hydroxyl-covered m-ZrO2(-111) bearing 4.5 bridging OH/nm², ordered monolayer of the silanetriol C18H40O3Si (O-H* + R-Si(OH)3 → O-Si(OH)2R* + H2O, R = octadecyl), 2.25 molecules per nm², 1 per cell | rev-vdW-DF2 (remark: this kind of calculation missed its lab check; such tilts were far too large; the silanes aren't cross-linked; protons moved, so the layer isn't quite the equation's product; includes a rearrangement of the surface) | tilt of the tails from the surface normal: 67 degrees